Calculations on In2Ti3ZrHf2 (Fmmm, orthorhombic) with r2SCAN meta-GGA yield a volume per atom of 19.9 A^3/atom.